Formula, Space group, System, Theory, Remark, Result
zirconium monosulfide, "P4/nmm, #129", +0.8% (110) biaxial strain, rSCAN, doubtful, mean Fermi velocity 4.734 10⁵ m/s
TiPtGe, P-6m2, -, MS-B86bl, doubtful, mean Fermi velocity 2.745 10⁵ m/s
AgGa2Ge, "P4/mmm, #123", in the MgGa2Ge lattice, DFT-LDA, doubtful, mean Fermi velocity 11.05 10⁵ m/s
ZrRuZn2, "P4/mmm, #123", in the ZrRuAu2 lattice, hybrid DFT (HSE06), doubtful, mean Fermi velocity 5.047 10⁵ m/s
Hg3Cu, I4/mmm, -, DFT (PBEsol), doubtful, mean Fermi velocity 10.16 10⁵ m/s
B2 MnPd, Pm-3m, -, SCAN, not the ground state; doubtful, mean Fermi velocity 5.502 10⁵ m/s
Ag2SiSn, "P4/mmm, #123", -, r2SCAN+SOC, doubtful, mean Fermi velocity 11.53 10⁵ m/s
Ir3Rh, "Pm-3m, #221", -, DFT (PBEsol), doubtful, mean Fermi velocity 5.760 10⁵ m/s
AgAl, "I4_1/amd, #141", in the AgIn lattice, DFT-LDA, doubtful, mean Fermi velocity 9.885 10⁵ m/s
BaCaAu2, P4/mmm, -, MS-B86bl, doubtful, mean Fermi velocity 4.948 10⁵ m/s
V2CuSi, "P4/mmm, #123", -, DFT (PBEsol), doubtful, "mean Fermi velocity 3.687 10⁵ m/s; resistivity times mean free path, ρλ (along c) 13.07 10⁻¹⁶ Ω m²"
MgPd2Ga, "P4/mmm, #123", -, DFT (PBEsol), doubtful, mean Fermi velocity 7.531 10⁵ m/s